With SevenNet-l3i5 (machine-learned potential), we obtain for Sr2Si2S3O3 [No. 69] a cell volume per atom of 15.1 A^3/atom.

Calculations on Cu3AsS2Se2 [Fmm2] with PBEsol yield a cell volume per atom of 19.3 A^3/atom.

With PBEsol, we obtain for Co5Ga4Al [No. 123] a cell volume per atom of 11.4 A^3/atom.

Calculations on AgHgSCl [No. 51] with AM05 yield a cell volume per atom of 25.6 A^3/atom.

With r2SCAN, we obtain for CuAg3Zn2Ge2Se8 [No. 5] a cell volume per atom of 24.1 A^3/atom.

With r2SCAN, we obtain for Ru2Co [No. 187] a cell volume per atom of 12.7 A^3/atom.

Calculations on NbCoCuIn [No. 216] with MACE-MPA-0 (machine-learned potential) yield a cell volume per atom of 15.0 A^3/atom.

With PBEsol, we obtain for Ba5SrLu4O10Te2 [No. 107] a cell volume per atom of 19.6 A^3/atom.